Calculations on BeBrI3Zn [No. 1] with LDA (remark: doubtful: it includes the strain energy of another functional's geometry) yield an energy relative to the composition-weighted average of BeZnI4 and BeZnBr4 in their I222 forms of 6.178 meV atom⁻¹.